Simulation summary

Crystal; Case; Functional; Remark; O K-edge XANES onset energy at σ = 0.25 Mb [eV]; Absorption-weighted mean photon energy ⟨E⟩ at the O K edge from 528 to 548 eV [eV]; O K-edge XAS peak position (1st of 5 peaks) [eV]; Absorption peak position E_peak at the O K edge (peak 2 of 5) [eV]; Position of the 3rd of 5 oxygen K-edge X-ray absorption peaks [eV]; Photon energy of the 4th of 5 absorption maxima at the oxygen K edge [eV]
amorphous InGaZnO4 of low density (4.75 g/cm³); "O atom (of a hydroxyl; neighbours In at 2.06 Å (which has 4 O), In at 2.30 Å (5 O); H at 0.968 Å; 0.97 Å from the defect) at interstitial H (charge +1; as a hydroxyl; nearest metals In at 2.6 Å, In at 2.6 Å, Zn at 3.7 Å, Zn at 3.7 Å and Zn at 3.8 Å), 1 eV broadening, energy scale calibrated to ZnO's measured peak"; r²SCAN with half a core hole; "such values missed their lab check; a learned potential made the glass"; 532.46; 539.99; 536.4; 538.2; 540.3; 543.3